compound & symmetry & measured & method & calculated band gap [eV] \\
\hline
monoclinic Cs$_4$Ca$_2$Te$_3$S & Cm & - & DD-r2SCANH & 3.95 \\
hexagonal GeSb$_4$Te$_7$ & P-3m1 & GeSb4Te7 (amorphous): optical gap = 0.5 eV (film, optical transmission) & LDA & 0.00 \\